Calculations on trigonal Al1 Cu2 Ga1 O4 (space group P-3m1, #164) with r²SCAN yield a theoretical density of 5.74 g/cm³, an energy above the convex hull of competing phases of 11 meV atom⁻¹ and a cohesive energy (E<sub>coh</sub>) of 5.07 eV per atom.